DFT results

PdAuSb4 (P21/c) by r²SCAN → hyperbolic bandwidth 0.00 eV, average imaginary part of the interband relative permittivity (800–2500 nm) 33
monoclinic BiSnAu2Ba (P21/m, #11) by r2SCAN+rVV10 → hyperbolic bandwidth 0.00 eV, average imaginary part of the interband relative permittivity (800–2500 nm) 35